Simulation summary

PBEsol (partly with r²SCAN force constants) + T-matrix and Boltzmann transport gives Fe on B's site in cubic BAs [F-43m] (neutral, 1 unpaired electron, 1e20 defects/cm³) (remark: the same calculation in r2SCAN missed its lab check; leaves out scattering by the defect's spin or reorientation; rough, as its spin state depends on the k-points) a lattice thermal conductivity at 300 K (free paths limited by boundaries to 20 nm) of 16.5 W/(m K), a lattice thermal conductivity at 300 K (free paths limited by boundaries to 100 nm) of 38.1 W/(m K) and a lattice thermal conductivity at 300 K (free paths limited by boundaries to 1000 nm) of 59.7 W/(m K).
r²SCAN with semicore states gives an O atom (bonded to 4 In at 2.12 to 2.40 Å) in a-In–Ga–Zn–O with cation ratio In:Ga:Zn = 10:1:1 (melt-quench model no. 4, without defects) (remark: such values missed their lab check; a learned potential made the glass) a quadrupole coupling C_Q of ¹⁷O of 2.40 MHz.
DFT (r2SCAN) gives an In atom (bonded to 5 O; 2.90 Å from the defect) at interstitial H (charge +1; as a hydroxyl; nearest metals In at 2.7 Å, In at 2.7 Å, In at 2.7 Å, In at 2.8 Å and In at 2.9 Å) in amorphous In2O3 (remark: such values missed their lab check, which had only other elements; a learned potential made the glass) a quadrupole coupling C_Q of ¹¹⁵In of -88 MHz and a field-gradient asymmetry η of 0.32.
G₀W₀@r²SCAN + r²SCAN relaxation energies predicts that the Pd interstitial in 4H-silicon carbide (remark: a lower state may be missing; less sure for a partly filled d or f shell; the host's gap may be too narrow; not converged with the cell's size; not checked against measurements) has a transition level above valence band (+2/+1) of 0.38 eV and a transition level above valence band (+1/0) of 1.10 eV.
DFT (r2SCAN) predicts that interstitial H near the SiO2/Si(111) interface (2.0 Å deep in the amorphous SiO2 measured from interface #2, number of bonds: 1 to O for charge +1 e, 1 to H for charge -1 e) (remark: one site in one model; the defect moves or rebonds away from this site; the same calculation in HSE06 missed its lab check) has a transition level above valence band of Si (+1/0) of 0.42 eV and a transition level above valence band of Si (0/-1) of 0.76 eV.
DFT (PBEsol) predicts that Tl [Im-3m] (r2SCAN structure) (remark: the lattice has imaginary phonons at 295 K in one or more functionals) has a product ρλ of resistivity and mean free path (constant mean free path) of 9.59 ×10⁻¹⁶ Ω m².
RPBE ΔSCF on r²SCAN+rVV10 geometries predicts that a Xe atom (no bond to the surface) of reacted XeF2 (split into Xe (with no bond to the surface) and 2 × F (on Cu)) on clean (111) surface of copper (coverage = 1.14/nm2) (remark: not checked against measurements; other products may be lower) has a core-level Xe 3d5/2 binding-energy shift (relative to Xe bonded to 2 F in gaseous XeF2, after adding the adsorbate-free surface's work function) of -4.75 eV.
DFT (PBEsol) gives P substituting for Al at the coincidence interface of NiAl(110) with Si-terminated 3C-SiC(111) (one solute atom per 1.16 nm², matched at 10:14 surface cells, rotated by 10.9°, SiC strained by 1.4% and -0.6%) (remark: the same calculation in r2SCAN missed its lab check; an idealized interface, with no sites tried inside the SiC; includes a transfer of charge that parted faces wouldn't have) a Rice-Wang change in the work of separation per solute atom (negative if embrittling) (solute on the SiC fracture surface) of 0.49 eV.
DFT (PBEsol) predicts that the band of the bend of GeH bonded to three Ge (6 modes per cell) at the reacting site after the step H2S(g) → SH* + H* (at two bonded surface atoms (bare Ge and bare Ge)) on otherwise H-covered Ge(110) (1.4 nm² cell) (remark: not checked against measurements; the product may have lower forms) has an infrared intensity (per cell, field normal to the surface) of 3.2 km/mol.
r²SCAN+rVV10 predicts that Mg-doped wurtzite ZnO with Mg on 66.7% of cation sites ((0001) thin film under -3% biaxial strain, one quasirandom Mg32Zn16O48 supercell) (remark: this method missed its lab check) has an optical permittivity perpendicular to c of 3.17 and an optical permittivity along c of 3.26.
PBEsol ΔSCF on r²SCAN+rVV10 geometries predicts that an O atom (in ClMoO2; bonded to Mo, and to Ga of the surface) of reacted MoO2Cl2 (split into ClMoO2 (on Ga and O) and Cl (on Zn)) on bare amorphous InGaZnO4 (coverage 0.86 per nm²) (remark: its lab check passed, but had no case like this; one small patch, and a learned potential made the glass; other products may be lower) has a core-level O 1s binding energy (from the vacuum level of the adsorbate-free surface, calibrated to one measured line) of 538.01 eV and a core-level O 1s binding-energy shift (relative to the substrate's own line) of 1.92 eV.
transition-state theory on optB88-vdW//r²SCAN+rVV10 gives RuO4 adsorbed on a full inhibitor layer of bis(dimethylamino)dimethylsilane (bound by SiMe2(NMe2)2 + H* → SiC4H12N* + C2H7N; 0.7 per nm²) on methylated amorphous SiO2 with 2.8 Si-CH3/nm² and 1.4 OH/nm² (model of SiOCH) (simulation cell cross-section 1.45 nm²) (remark: not checked against measurements; one patch of a glass that a learned potential made; the slab may have a lower form; with estimated vibrations) a Arrhenius activation energy of molecular desorption (250 °C) of 0.50 eV, a log10 of the rate constant of molecular desorption in s⁻¹ (150 °C) of 9.4, a log10 of the rate constant of molecular desorption in s⁻¹ (250 °C) of 10.6 and a log10 of the rate constant of molecular desorption in s⁻¹ (350 °C) of 11.4.
ωB97M-V//ωB97X-D3(BJ) gives gaseous ScI(OH) (name: hydroxoiodoscandium) (remark: not checked against measurements) an adiabatic ionization energy of 6.55 eV.
transition-state theory on r²SCAN+rVV10 predicts that an individual W adatom on a one-atom-thick Ag overlayer lattice-matched to its W(110) substrate (remark: not checked against measurements; the clean slab's structure differs between functionals; the added element's arrangement is assumed) has a rate per path of hopping in the easiest direction (25 °C) of 1.7e+07 s⁻¹, a rate per path of hopping in the easiest direction (100 °C) of 1.7e+08 s⁻¹, a rate per path of hopping in the easiest direction (250 °C) of 2.3e+09 s⁻¹ and a rate per path of hopping in the easiest direction (400 °C) of 1e+10 s⁻¹.
DFT (PBEsol) gives the band of the N-H stretch of weakly hydrogen-bonded NH bonded to two Si (one mode per cell) at the reacting site after the step N-MoF5* + NH3 → N-MoF4(NH2)* + HF (earlier: MoF6 binds at N-H and loses F as HF; one surface proton had also moved) on β-Si3N4(0001) with 6.0 NH2/nm² and 6.0 NH/nm² (supercell cross-section 1.5 nm²) (remark: the product may have lower forms) a mean length of the stretching bonds of 1.029 Å.
PBEsol at r²SCAN's lattice gives a defect pair of the N interstitial and Sn on a lattice site in diamond cubic silicon (charge -1, Cs symmetry, local vibrational mode: the 3rd highest of 3, mostly of atoms other than the defect's N) a harmonic wavenumber (64-site cell, one k-point) of 540 cm-1.